Computed values

ordered In0.5Al1.5O3 (Cm, no. 8); DFT (PBE); mean distance from Al to its 4 nearest neighbours 1.847 Å
RuB2-type osmium diboride; DFT (PBE); density of states within about 0.4 eV of the Fermi level 0.228 states/eV per atom
Sn5Na (P-42_1m, no. 113), point defect Cd_{Na}, 1/4 substitution; r2SCAN meta-GGA; density of states within about 0.4 eV of the Fermi level 0.251 states/eV per atom
WMoN2 (P3m1), (11-20) surface, 7.3 Å film; DFT (PBE); work function 4.13 eV
L10 CuNi(110) surface, t_film = 3.5 Å; DFT-LDA; net moment 0.24 μB per atom
Ga4Te2SeS (Cm, no. 8); MACE-MPA-0+D3(BJ) (machine-learned potential); shear modulus (Hill average) 17.69 GPa; Young's modulus (Hill average) 44.61 GPa; highest zone-centre vibration of the computed cell 274.9 cm⁻¹; Poisson's ratio (Hill average) 0.261
ordered GeS0.5Te0.5(010) surface (Cm, no. 8), t_film = 10.0 Å; HSE06 hybrid DFT; theoretical smallest direct gap 0.998 eV
ordered AlAs0.5P0.5 (P4/mmm, no. 123); DFT (PBE); energy of mixing from AlAs and AlP in the Fm-3m structure 20.81 meV/atom